Simulation summary

Within r2SCAN meta-GGA, Ag8V7TcF48 (space group #2) (remark: the magnetic order is undecided) is found to have a max. atomic moment of 1.19 μB, a volume magnetization μ0M of 0.03 T and a magnetic energy difference ΔE = E_other − EFM (lowest-energy other order) of 0.0 meV per magnetic atom.
Measurements on ZrGeO4 (I41/a) find a bulk modulus of 238 GPa. ZrGeO4 (space group F-43m) was studied in r2SCAN meta-GGA, where its bulk modulus B equals 99 GPa.